Computed values

* orthorhombic YbNiGa4 (space group Cmcm): r2SCAN imaginary part of the dielectric constant due to interband transitions at 3 eV 16, imaginary part of the dielectric constant due to interband transitions at 5 eV 6.8
* orthorhombic Ba2BiScTi2O9 (space group Cmmm): r²SCAN shifted to the HSE06 gap with spin–orbit coupling direct-transition absorption onset at α = 1 × 10⁴ cm⁻¹ 3.32 eV, theoretical absorption threshold measured from the band-gap energy 0.51 eV, direct-transition absorption onset at α = 10 × 10⁴ cm⁻¹ 3.50 eV, direct contribution to the absorption coefficient at 589 nm 0.00 per μm, ideal solar cell efficiency for a 0.5 μm thick absorber with direct absorption only 1.8 %